formula, symmetry, case, functional, formation energy per atom [eV per atom]
CsAcTe2, R-3m, -, r2SCAN+rVV10, -1.78
LaAlSi3, I4mm, spin-unpolarized, r2SCAN meta-GGA, -0.26
YAl3C3, P63/mmc, -, r2SCAN meta-GGA, -0.43
ArTl2ThN2, R-3m, -, r2SCAN+rVV10, -0.60
TiOBr2, Imm2, -, r2SCAN+rVV10, -2.00
CaY2Cu4, Immm, -, r2SCAN meta-GGA, -0.16
Li2ZrPtSb2, P-4m2, -, r2SCAN+rVV10, -0.71
Pa2Sb, I4/mmm, -, r2SCAN meta-GGA, -0.40